According to r²SCAN+rVV10, C10H22I2N10NiS2 [No. 2] has a me* (DOS) of 11 mₑ, an effective density of states at the conduction band edge at room temperature of 9.8e+20 per cm³, a CB1–CB2 separation within the CBM spin channel of 0.07 eV, an energy of the opposite-spin conduction band minimum above the CBM of 0.56 eV, a hole mass of 29 mₑ and a hole DOS effective mass of 8.5 mₑ.
According to r²SCAN+U, BaF5W [No. 15] has an average Bader charge of Ba of 1.76 e, an average Bader charge of W of 2.24 e and an average Bader charge of F of -0.80 e.
According to DFT (r2SCAN), Al2Fe3W [No. 123] has an average Bader charge of W of 0.15 e, an average Bader charge of Fe of -1.03 e and an average Bader charge of Al of 1.47 e.
At the DFT (r2SCAN) level, CrCuTi2 [No. 123] shows a L* of 77, a redness (a*) of 1, a b* value of 3 and a chroma C* of 3.
According to DFT (r2SCAN), Sr5Cu [Cm] has a magnetisation μ0M of 0.026 T and a spin polarisation at the Fermi level of -6 %.
According to hybrid DFT (HSE06), CdCsGeRb [No. 38] has a theoretical band gap of 0.48 eV.
At the DFT (r2SCAN) level, Ag3Pd4Sb [No. 139] shows an intensity reflection coefficient at 450 nm of 54 %, an intensity reflection coefficient at 550 nm of 56 %, an intensity reflection coefficient at 633 nm of 60 % and an intensity reflection coefficient at 650 nm of 60 %.
According to DFT (r2SCAN), YAg2Al2 [I4/mmm] has an incompressibility of 88 GPa.